Compound; System; Method; Remark; Result
CH3OH* → CH2OH* + H* on Cp-precovered Ru(0001) (1.9 Cp/nm²); simulation cell of 1.59 nm² in the surface plane; r2SCAN+rVV10//rev-vdW-DF2; the same calculation in rev-vdW-DF2 missed its lab check on clean surfaces' barriers; "intrinsic activation energy of the surface step, from the adsorbed reactant 0.71 eV; reverse reaction barrier with respect to separately adsorbed products 0.99 eV"
*SiH4 + *F → *SiH3 + *HF on the mixed Si/Ti-terminated Ti5Si3(0001) surface; -; harmonic transition-state theory on r2SCAN+rVV10//rev-vdW-DF2; "the same calculation in rev-vdW-DF2 missed its lab check on barriers; run without spin, with rev-vdW-DF2's change with spin added; the program warned about an electronic state; a lower path, on which other bonds change too, may exist; a much lower path may exist"; "log10 of the forward rate constant in s⁻¹ at 200 °C, per site at unit coverages -20.2; log10 of the forward rate constant in s⁻¹ at 300 °C, per site at unit coverages -14.3; log10 of the forward rate constant in s⁻¹ at 400 °C, per site at unit coverages -10.1; 300 °C reverse rate constant per site at unit coverages, log10(k/s⁻¹) 7.0"
ZB ZnS(110) at a coverage of 1 H2S per top-layer Zn (2/3 as H2S*, 1/3 as SH* + H*); "band of the S-H stretch of weakly hydrogen-bonded SH2 bonded to Zn (the higher in wavenumber of 2 such; one mode per cell) at the reacting site after the step S-H* + MoO2Cl2 → S-MoO2Cl* + HCl, lateral cell size 1.2 nm²"; r2SCAN+rVV10; "the product may have lower forms; rough for a hydrogen-bonded group"; Morse-corrected vibrational frequency 2346 1/cm
Si0.5Ge0.5(100)-(2×1), with one H on each dimer atom; "band of the rock of CH3 bonded to C (mixed with the rock of CH2 bonded to C and N; one mode per cell) at the reacting site after the step Si-H* + Hf(NEtMe)4 → Si-Hf(NEtMe)3* + HNEtMe, 1.2 nm² cell"; r2SCAN+rVV10; "one random arrangement of the alloy; the product may have lower forms"; contrib. of named motion to band 45 %
gaseous InMe(OH2); name: aqua(methyl)indium; binary-encounter-Bethe (BEB) theory on G0W0 levels//ωB97X-D3(BJ); not checked against measurements; electron energy at the peak of the ionisation cross section 72 eV
amorphous oxide of Ga and Zn in the atomic ratio 5:1; "O atom (bonded to 2 Ga and 1 Zn; 3.98 Å from the defect) at interstitial H (charge -1; as a hydroxyl; nearest metals Ga at 2.3 Å, Ga at 2.4 Å, Ga at 2.6 Å, Zn at 2.7 Å and Ga at 3.1 Å)"; LAK on r2SCAN geometries; "such values missed their lab check; a learned potential made the glass; metals trap two of the electrons"; ¹⁷O quadrupole coupling constant (C_Q) 4.99 MHz
wurtzite ZnO; Pd at the Zn position, charge +1, spin 3/2, about C3v symmetry, nucleus: O with 4 Zn at 1.95 to 1.98 Å, 4.99 Å from the atom with the most spin, mean of 6 alike; DD-PBE0 on HSE06 geometries; -; "isotropic part of the ¹⁷O hyperfine tensor -0.75 MHz; ¹⁷O dipolar hyperfine coupling T (A∥ = a_iso + 2T) -0.54 MHz; nuclear quadrupole coupling constant of ¹⁷O -0.27 MHz; net unpaired spin inside the atomic Voronoi polyhedron 0.008 electrons"
4H-SiC; Os at the Si position, 4H polytype, charge +2, spin 1, on the quasi-cubic site of Si, about C3v symmetry, nucleus: C with 3 Si at 1.92 to 1.94 Å and 1 Os at 1.94 Å, 1.94 Å from the atom with the most spin, mean of 3 alike; HSE06; -; "isotropic HFCC for ¹³C -9.79 MHz; ¹³C anisotropic hyperfine parameter b (A∥ = a + 2b) -2.08 MHz; net unpaired spin inside the atomic Voronoi polyhedron 0.065 electrons; spin-up minus spin-down s occupation in the atom's PAW sphere -0.002 electrons; p-projected spin magnetization within the atom's PAW sphere 0.020 electrons"